the reaction Al(CH3)2BrCl* → Al(CH3)BrCl* + CH3* on Al-terminated Al3Ti(110) / optB88-vdW//rev-vdW-DF2 (remark: this method puts whole depositions too far uphill) / reaction energy with each species adsorbed separately: -0.22 eV
diamond cubic Si [Fd-3m], S on Si's site next to interstitial C, charge +1, spin 1/2, about Cs symmetry, nucleus: Si with 1 C at 1.89 Å and 3 Si at 2.35 to 2.43 Å, 1.89 Å from the atom with the most spin / r2SCAN on HSE06 geometries (remark: the isotropic part lacks core polarization) / ²⁹Si a_iso: 22.9 MHz / b(²⁹Si) (A∥ = a + 2b): 1.03 MHz